Simulation summary

With transition-state theory on r2SCAN+rVV10, we obtain for the reaction Si-O + NH3 → Si-NH2 + H-O of one molecule with one Si-O bond in MgSiO3 glass (at one 1.65 Å bond picked for a low transition state, with the attacked Si bonded to 4 O, and the leaving O to 1 Si and 2 Mg at angles of 93° and 113° to the bond) (remark: not checked against measurements; a learned potential made the glass; other bonds change too; may be several orders of magnitude too high; the search is unsure in glasses with a metal; the highest of 2 saddles; includes the molecule's move from another atom, where it may react more easily; rough, as the saddle's unstable mode wasn't resolved; no tunnelling or back reaction) a log10 rate coefficient (s⁻¹, molecule already at the bond, 25 °C) of -19.5.
Calculations on benzene adsorbed on bare Cu2O(111) (coverage 0.81 per nm², intact) with rev-vdW-DF2//r2SCAN+rVV10 yield an adsorption energy E_ads (negative = exothermic) of -0.94 eV.
Calculations on the reaction O-GaMe2* + O → O-GaMe(CH2)* + OH (hydrogen abstraction by a radical; following O-H* + GaMe3 → O-GaMe2* + CH4; the grafted Ga is bonded to one O and one OH of the surface) on hydroxylated beta-Ga2O3 (010) surface with 5.8 terminal and 5.8 bridging OH groups per square nanometre (1.37 nm² cell) with r2SCAN+rVV10 (remark: not checked against measurements; a spin crossing wasn't calculated) yield an activation barrier from the adsorbed state of 0.20 eV and a transition-state energy relative to the separated reactants of -0.37 eV.
With rev-vdW-DF2, we obtain for Rh(CH2CHCH2)2 adsorbed on Si-terminated MnP-type RhSi(011) (axes b < a < c) a shortest interfacial Rh–Si bond, adsorbate Rh to surface Si of 2.56 Å, a shortest bond from adsorbate Rh to surface Rh of 2.73 Å, a shortest interfacial C–Si bond, adsorbate C to surface Si of 1.92 Å, a length of the longest Rh-C bond within the adsorbed species of 2.23 Å and a longest C-C bond length in the adsorbate of 1.51 Å.